crystal  symmetry  case  functional  remark  result
Y4AuCu2Zn  R-3m  Cd substituting for Au, 1 in 4  optB88-vdW  doubtful: it includes the strain energy of another functional's geometry  substitution energy 1.5 eV
Co5Ni  P-62m, hexagonal  -  MEAM (force field)  -  isotropic shear modulus μ (Hill approximation) 86.24 GPa; Hill-averaged Young's modulus 226.4 GPa; C11 323.8 GPa; C12 144.1 GPa; C13 136.1 GPa; C33 330.8 GPa
FePt4Pd  P4/mmm, tetragonal  -  MACE-MPA-0 (machine-learned potential)  -  mean atomic volume 15 Å^3/atom
IrB2  Pmmn  (100) surface, 4.7 Å film  DFT-r2SCAN  -  N(E) within ~0.2 eV of EF 0.301 states/eV per atom
In6P5Sb  P3m1, trigonal  neutral vacancy on the In sublattice (V_In) (site 4 of 6), 36-site supercell, all Δμ = 0 relative to the elemental phases  SevenNet-l3i5 (machine-learned potential)  -  energy of formation 3.3 eV
Y8As3Te4S  R-3m  -  DFT-PBEsol  -  C33 117.8 GPa; C44 63.43 GPa; ν_VRH 0.249
LuSF  R-3m  (11-20) surface, 7.8 Å film  DFT-HSE06  -  theoretical smallest direct gap 3.873 eV
RbNbO3  R3m  -  MVS  doubtful  hole conductivity effective mass (directional harmonic mean) 1.749 m_0